DFT results

Q: What does LAK on r2SCAN geometries give for a Zn atom (bonded to 5 O; 3.61 Å from the defect) at interstitial H (charge +1; as a hydroxyl; nearest metals Zn at 2.4 Å, In at 2.6 Å, In at 2.7 Å, Ga at 2.9 Å and In at 3.4 Å) in a-InGaZnO₄ at a low density of 5.53 g/cm³ (remark: such values missed their lab check; a learned potential made the glass; includes a lasting rearrangement of the glass)?
A: The C_Q(⁶⁷Zn) is -5.9 MHz.

Task: estimate the HSE06 on r2SCAN geometries result for a Zn atom (bonded to 5 O at 2.02 to 2.07 Å) in amorphous In-Zn-O with In:Zn = 5:1 (defect-free, quenched sample 1) (remark: such values missed their lab check; a learned potential made the glass).
Answer: C_Q(⁶⁷Zn) 17.7 MHz

Q: What does r²SCAN give for a Zn atom (bonded to 4 O; 4.00 Å from the defect) at an O vacancy (charge 0; the missing O was bonded to 1 In and 3 Zn; nearest metals Zn at 1.4 Å, Zn at 1.8 Å, In at 2.0 Å, Zn at 2.5 Å and Zn at 3.1 Å) in amorphous In-Zn-O with In:Zn = 1:3 (remark: such values missed their lab check; a learned potential made the glass; the structure isn't a minimum in HSE06)?
A: The C_Q(⁶⁷Zn) is -12.4 MHz and the EFG asymmetry parameter η is 0.89.

Task: estimate the LAK on r2SCAN geometries result for a Zn atom (with a share of the trapped electrons; neighbours O at 1.89, 1.98 and 2.27 Å; nearest metal Ga at 2.33 Å; 1.76 Å from the defect) at an O vacancy holding one H (charge -1; as H on metal; the missing O was bonded to 2 In and 1 Zn; nearest metals Ga at 1.1 Å, Zn at 1.8 Å, Zn at 2.0 Å, In at 3.3 Å and Zn at 3.4 Å) in amorphous In-Ga-Zn-O (In:Ga:Zn = 3:1:1) (remark: such values missed their lab check; a learned potential made the glass; it may ionize in a larger cell; metals trap two of the electrons, and in HSE06 such forms are almost never as stable as charge +1).
Answer: C_Q(⁶⁷Zn) 36.0 MHz and EFG asymmetry parameter η 0.77

Task: estimate the r²SCAN result for a Zn atom (bonded to 4 O; 3.42 Å from the defect) at interstitial H (charge -1; as a hydroxyl; nearest metals Zn at 2.4 Å, Ga at 2.4 Å, Zn at 2.6 Å, Ga at 2.9 Å and Zn at 3.2 Å) in amorphous In-Ga-Zn oxide (In:Ga:Zn = 1:3:6) (remark: such values missed their lab check; a learned potential made the glass; it may ionize in a larger cell; metals trap two of the electrons, and in HSE06 such forms are almost never as stable as charge +1; the sign means little, as η is near 1).
Answer: C_Q(⁶⁷Zn) -19.3 MHz and EFG asymmetry parameter η 0.91

Q: What does LAK on r2SCAN geometries give for a Zn atom (bonded to 3 O and 1 H; to 4 O without the defect; 1.71 Å from the defect) at an O vacancy holding two H (charge 0; as two H on metals; the missing O was bonded to 1 Ga and 2 Zn; nearest metals Zn at 1.8 Å, Zn at 1.9 Å, Ga at 2.4 Å, Zn at 3.3 Å and Ga at 3.3 Å) in amorphous In-Ga-Zn oxide (In:Ga:Zn = 1:1:4) (remark: such values missed their lab check; a learned potential made the glass)?
A: The C_Q(⁶⁷Zn) is -19.6 MHz.

Task: estimate the r²SCAN result for a Zn atom (bonded to 4 O; 3.12 Å from the defect) at interstitial H (charge -1; as a hydroxyl; nearest metals Ga at 2.5 Å, Ga at 2.6 Å, Zn at 2.7 Å, Zn at 2.7 Å and Zn at 3.0 Å) in amorphous In-Ga-Zn-O (In:Ga:Zn = 2:1:2) (remark: such values missed their lab check; a learned potential made the glass; it may ionize in a larger cell; metals trap two of the electrons, and in HSE06 such forms are almost never as stable as charge +1; includes a lasting rearrangement of the glass).
Answer: C_Q(⁶⁷Zn) 23.2 MHz and EFG asymmetry parameter η 0.32

Task: estimate the LAK on r2SCAN geometries result for a Zn atom (bonded to 4 O at 1.88 to 2.18 Å) in amorphous In-Ga-Zn-O (In:Ga:Zn = 1:3:2) (defect-free, quenched sample 5) (remark: such values missed their lab check; a learned potential made the glass; the sign means little, as η is near 1).
Answer: C_Q(⁶⁷Zn) 28.1 MHz